With r²SCAN, we obtain for LaMo2B6 in Immm a La 5d PDOS per atom integrated over occupied states of 2.0, a DOS-weighted average of E − EF over occupied La 5d states of -3.72 eV, a La 4f PDOS per atom integrated over occupied states of 0.3, a DOS-weighted average of E − EF over occupied La 4f states of -1.68 eV, a Mo 4d PDOS per atom integrated over occupied states of 5.0 and a DOS-weighted average of E − EF over occupied Mo 4d states of -3.72 eV.